Computed values

amorphous Al0.5La0.5O1.29N0.14 on GaN | dielectric-dependent PBE0 (remark: a learned potential made the glass) | computed insulator band gap 5.157 eV
a-Be0.6Y0.4O1.2 in contact with GaN | dielectric-dependent PBE0 (remark: a learned potential made the glass) | computed insulator band gap 6.712 eV
a-Si0.6Ho0.4O1.8 in contact with 4H-SiC | dielectric-dependent PBE0 (remark: a learned potential made the glass; 4f levels left out) | computed insulator band gap 7.714 eV
a-Si0.6Al0.4O1.8 in contact with Ge | dielectric-dependent PBE0 (remark: a learned potential made the glass; this method failed its lab check) | computed insulator band gap 8.709 eV
a-Y2O3 in contact with MoTe2 monolayer | dielectric-dependent PBE0 (remark: a learned potential made the glass; this method failed its lab check) | computed insulator band gap 5.464 eV
amorphous Y0.6Zr0.4O1.7 on Si | dielectric-dependent PBE0 (remark: a learned potential made the glass; this method failed its lab check) | computed insulator band gap 5.831 eV
a-Nd2O3 in contact with MoSe2 monolayer | dielectric-dependent PBE0 (remark: a learned potential made the glass; this method failed its lab check; 4f levels left out) | computed insulator band gap 4.952 eV
a-B0.5Si0.5O1.5N0.17 in contact with GaN | dielectric-dependent PBE0 (remark: a learned potential made the glass) | computed insulator band gap 8.779 eV
a-In2O3 in contact with InP | dielectric-dependent PBE0 (remark: a learned potential made the glass; this method failed its lab check) | computed insulator band gap 2.353 eV
a-B2Hf2O7 in contact with InP | dielectric-dependent PBE0 (remark: a learned potential made the glass; this method failed its lab check) | computed insulator band gap 7.323 eV
amorphous Ti0.8Si0.2O2 on 4H-SiC | dielectric-dependent PBE0 (remark: a learned potential made the glass) | computed insulator band gap 5.254 eV
amorphous Ti0.6Zr0.4O2 on 4H-SiC | dielectric-dependent PBE0 (remark: a learned potential made the glass) | computed insulator band gap 4.970 eV
a-Be2Ga2O5 in contact with 4H-SiC | dielectric-dependent PBE0 (remark: a learned potential made the glass) | computed insulator band gap 5.958 eV
a-Ca0.7Si0.3O1.3 in contact with InP | dielectric-dependent PBE0 (remark: a learned potential made the glass; this method failed its lab check) | computed insulator band gap 6.337 eV
amorphous Ga0.6Zr0.4O1.24N0.31 on Si | dielectric-dependent PBE0 (remark: a learned potential made the glass; this method failed its lab check) | computed insulator band gap 4.384 eV
a-Nb0.7Ga0.3O2.2 in contact with GaN | dielectric-dependent PBE0 (remark: a learned potential made the glass) | computed insulator band gap 5.668 eV